First-principles data

(130)-oriented orthorhombic LaPd$_{4}$Ag surface (#65) by DFT (r2SCAN) -> surface formation energy 1.3 J/m^2
tetragonal Pt$_{2}$HfS$_{4}$ (#88) by r2SCAN+rVV10 with the gap of HSE06, with independent particles -> 248 nm k value of the film 1.74, film refractive index at 248 nm 3.26
Pd8Te (I4/mmm) by DFT (r2SCAN) -> calculated band gap 0.0 eV
trigonal CaZn$_{7}$O$_{8}$ (#156) by DFT (r2SCAN) -> density 5.24 g/cm^3, ΔE vs. competing phases 39 meV atom⁻¹, E$_{coh}$ per atom 3.99 eV atom⁻¹